Computed values

unmodified Cu₂O (111) surface, ordered monolayer of the phosphonic acid C4H11O3P (R-PO(OH)2 → RPO3H* + H*, R = butyl, H* on a surface anion), 3.23 molecules per nm², 1 per cell by rev-vdW-DF2 (remark: a non-stoichiometric surface may be more stable; includes a rearrangement of the surface) -> number of tail bonds in the gauche conformation 0 per cell, mean number of surface anchoring bonds 1 per molecule, bond distance between the adsorbate O and the surface Cu 1.85 Å
clean copper (100) surface, ordered monolayer of the phosphonic acid C4H11O3P (R-PO(OH)2 → RPO3* + H2, R = butyl), 4.51 molecules per nm², 2 per cell by rev-vdW-DF2 -> number of tail bonds in the gauche conformation 0 per cell, mean number of surface anchoring bonds 4 per molecule, average O–Cu bond length (molecule–surface) 1.97 Å
unmodified TiN (100) surface, ordered monolayer of the phosphonic acid C12H27O3P (R-PO(OH)2 → RPO3* + H2, R = dodecyl), 3.74 molecules per nm², 1 per cell by rev-vdW-DF2 -> number of tail bonds in the gauche conformation 0 per cell, mean number of surface anchoring bonds 3 per molecule, average O–Ti bond length (molecule–surface) 1.99 Å
bare monoclinic ZrO₂(1̄11) substrate, ordered monolayer of the phosphonic acid C10H6F17O3P (R-PO(OH)2 → RPO3H* + H*, R = 1H,1H,2H,2H-perfluorodecyl, H* on a surface anion), 2.25 molecules per nm², 1 per cell by rev-vdW-DF2 (remark: protons moved, so the layer isn't quite the equation's product) -> number of tail bonds in the gauche conformation 0 per cell, mean number of surface anchoring bonds 3 per molecule, average O–Zr bond length (molecule–surface) 2.19 Å
Si(100)-(2×1):H with one H per dimer Si, ordered monolayer of the alkene C8H7F9 (Si-H* + R-CH=CH2 → Si-CH2CH2R*, R = 1H,1H,2H,2H-perfluorohexyl), 2.26 molecules per nm², 2 per cell by rev-vdW-DF2 -> number of tail bonds in the gauche conformation 0 per cell, mean number of surface anchoring bonds 1 per molecule, average C–Si bond length (molecule–surface) 1.91 Å
clean cobalt (0001) surface, ordered monolayer of the alkyne C10H18 (R-C≡CH → RCC* + ½ H2, R = octyl), 5.44 molecules per nm², 2 per cell by rev-vdW-DF2 -> number of tail bonds in the gauche conformation 0 per cell, mean number of surface anchoring bonds 6 per molecule, average C–Co bond length (molecule–surface) 2.00 Å
bare wurtzite ZnO(10-10), ordered monolayer of the thiol C10H5F17S (R-SH → RS* + H*, R = 1H,1H,2H,2H-perfluorodecyl, H* on a surface anion), 1.99 molecules per nm², 1 per cell by rev-vdW-DF2 -> number of tail bonds in the gauche conformation 0 per cell, mean number of surface anchoring bonds 2 per molecule, average S–Zn bond length (molecule–surface) 2.41 Å
bare monoclinic HfO₂(1̄11) substrate, ordered monolayer of the thiol C18H38S (R-SH → RS* + H*, R = octadecyl, H* on a surface anion), 2.29 molecules per nm², 1 per cell by rev-vdW-DF2 -> number of tail bonds in the gauche conformation 0 per cell, mean number of surface anchoring bonds 2 per molecule, average S–Hf bond length (molecule–surface) 2.73 Å
hydroxylated α-quartz SiO₂(0001) (9.7 geminal silanols/nm²), ordered monolayer of the aminosilane C12H29NSi (O-H* + R-SiMe2(NMe2) → O-SiMe2R* + HNMe2, R = octyl), 1.95 molecules per nm², 2 per cell by rev-vdW-DF2 -> number of tail bonds in the gauche conformation 0 per cell, mean number of surface anchoring bonds 1 per molecule, average Si–O bond length (molecule–surface) 1.70 Å
clean tantalum (110) surface, ordered monolayer of the phosphonic acid C10H6F17O3P (R-PO(OH)2 → RPO3H* + ½ H2, R = 1H,1H,2H,2H-perfluorodecyl), 3.26 molecules per nm², 1 per cell by rev-vdW-DF2 -> number of tail bonds in the gauche conformation 0 per cell, mean number of surface anchoring bonds 3 per molecule, average O–Ta bond length (molecule–surface) 2.23 Å
bare α-Al2O3(0001), ordered monolayer of the carboxylic acid C9H18O2 (R-COOH → RCOO* + H*, R = octyl, H* on a surface anion), 5.11 molecules per nm², 1 per cell by rev-vdW-DF2 -> number of tail bonds in the gauche conformation 0 per cell, mean number of surface anchoring bonds 1 per molecule, bond distance between the adsorbate O and the surface Al 1.79 Å
clean molybdenum (110) surface, ordered monolayer of the carboxylic acid C9H18O2 (R-COOH → RCOO* + ½ H2, R = octyl), 4.09 molecules per nm², 2 per cell by rev-vdW-DF2 (remark: a carboxylate has bent over, and binds through its carbon too) -> number of tail bonds in the gauche conformation 0 per cell, mean number of surface anchoring bonds 6 per molecule, average O–Mo bond length (molecule–surface) 2.18 Å, average C–Mo bond length (molecule–surface) 2.43 Å
clean gold (111) surface, ordered monolayer of the alkyne C10H18 (R-C≡CH → RCC* + ½ H2, R = octyl), 4.58 molecules per nm², 1 per cell by rev-vdW-DF2 (remark: without the herringbone reconstruction) -> number of tail bonds in the gauche conformation 0 per cell, mean number of surface anchoring bonds 3 per molecule, average C–Au bond length (molecule–surface) 2.28 Å
clean tungsten (110) surface, ordered monolayer of the alkyne C14H26 (R-C≡CH → RCC* + ½ H2, R = dodecyl), 3.54 molecules per nm², 1 per cell by rev-vdW-DF2 -> number of tail bonds in the gauche conformation 0 per cell, mean number of surface anchoring bonds 6 per molecule, average C–W bond length (molecule–surface) 2.21 Å
bare monoclinic WO₃(001) substrate, ordered monolayer of the phosphonic acid C11H25O4P (R-PO(OH)2 → RPO3H* + H*, R = 11-hydroxyundecyl, H* on a surface anion), 1.84 molecules per nm², 1 per cell by rev-vdW-DF2 (remark: protons moved, so the layer isn't quite the equation's product) -> number of tail bonds in the gauche conformation 0 per cell, mean number of surface anchoring bonds 1 per molecule, bond distance between the adsorbate O and the surface W 2.13 Å
bare (101) surface of anatase TiO₂, ordered monolayer of the alcohol C18H38O (R-OH → RO* + H*, R = octadecyl, H* on a surface anion), 3.45 molecules per nm², 2 per cell by rev-vdW-DF2 (remark: protons moved, so the layer isn't quite the equation's product) -> number of tail bonds in the gauche conformation 0 per cell, mean number of surface anchoring bonds 1 per molecule, average O–Ti bond length (molecule–surface) 2.27 Å
clean ruthenium (0001) surface, ordered monolayer of the thiol C4H10S (R-SH → RS* + ½ H2, R = butyl), 4.54 molecules per nm², 2 per cell by rev-vdW-DF2 -> number of tail bonds in the gauche conformation 0 per cell, mean number of surface anchoring bonds 3 per molecule, average S–Ru bond length (molecule–surface) 2.33 Å
clean silver (111) surface, ordered monolayer of the thiol C10H5F17S (R-SH → RS* + ½ H2, R = 1H,1H,2H,2H-perfluorodecyl), 2.32 molecules per nm², 1 per cell by rev-vdW-DF2 (remark: without the metal adatoms that real thiolates bind) -> number of tail bonds in the gauche conformation 0 per cell, mean number of surface anchoring bonds 2 per molecule, average S–Ag bond length (molecule–surface) 2.52 Å
clean iridium (111) surface, ordered monolayer of the thiol C12H26S (R-SH → RS* + ½ H2, R = dodecyl), 3.93 molecules per nm², 1 per cell by rev-vdW-DF2 -> number of tail bonds in the gauche conformation 0 per cell, mean number of surface anchoring bonds 3 per molecule, average S–Ir bond length (molecule–surface) 2.56 Å
4H-SiC(0001), with one OH on each top Si atom, ordered monolayer of the aminosilane C22H49NSi (O-H* + R-SiMe2(NMe2) → O-SiMe2R* + HNMe2, R = octadecyl), 2.44 molecules per nm², 1 per cell by rev-vdW-DF2 (remark: on the hexagonally stacked one of this polytype's two terraces) -> number of tail bonds in the gauche conformation 0 per cell, mean number of surface anchoring bonds 1 per molecule, bond distance between the adsorbate Si and the surface O 1.68 Å
clean platinum (111) surface, ordered monolayer of the thiol C4H10S (R-SH → RS* + ½ H2, R = butyl), 3.75 molecules per nm², 1 per cell by rev-vdW-DF2 -> number of tail bonds in the gauche conformation 0 per cell, mean number of surface anchoring bonds 3 per molecule, average S–Pt bond length (molecule–surface) 2.51 Å